First-principles data

| crystal | space group | case | functional | remark | surface energy [J/m²] |
|---|---|---|---|---|---|
| MnCo3Ga4 | P4/mmm | (110) surface, 3.9 Å film | HSE06 | doubtful: it includes the strain energy of another functional's geometry | 0.78 |
| Pd4CuSn | C2/m | (010) surface, 4.3 Å film | MACE-MPA-0 (machine-learned potential) | - | 1.29 |
| Ti4Ta4W3 | C2/m | (100) face, 14.4 Å thick film | MACE-MPA-0 (machine-learned potential) | - | 1.97 |
| Mg2CdN2 | I4/mmm | (110) face, 8.8 Å thick film | r2SCAN+rVV10 | - | 0.80 |
| SrMgAgZn | R3m | (11-20) face, 7.0 Å thick film | r2SCAN | - | 0.74 |
| Nb2O2F3 | C2/c | (001) face, 8.1 Å thick film | SOGGA | doubtful: it includes the strain energy of another functional's geometry | 1.02 |
| ScNbCo2Sb2 | Pmn21 | (010) surface, 8.4 Å film | LDA | doubtful: it includes the strain energy of another functional's geometry | 2.36 |
| Ag2HgGeS3Se | Cm | (010) face, 15.9 Å thick film | PBEsol | - | 0.34 |